First-principles data

Li₆YLuAs₄ [C2/m, no. 12], +2% biaxial strain in the (100) plane / DFT-HSE06 / unit-cell parameter a: 15.27 Å / lattice parameter b: 4.281 Å / lattice constant c: 7.413 Å / volumetric mass density: 4.742 g/cm³ / mean nearest-neighbor separation: 2.643 Å / minimum first-shell distance around As: 2.551 Å
HfSSe [P3m1, no. 156], at 4 GPa / r2SCAN+D3(BJ) / cell volume per atom: 22 Å³ per atom